Computed values

When InO6Sc3 [R3] (uniaxial strain ε = -1.2% along [0001]) is calculated with DFT-PBE, the atomic volume is 12.2 Å^3/atom.